Simulation summary

DFT (r2SCAN) predicts that undissociated screw dislocation with interstitial K at its core, in Si (Fd-3m, cubic) (Burgers vector 1/2⟨110⟩, line along ⟨110⟩, core structure: glide set, reconstructed with a double period, one defect per 15.4 Å of line) has a dNN(K), bulk, q = +1 of 2.59 Å and a Löwdin charge of K in the bulk, charge state +1 of 0.85 e.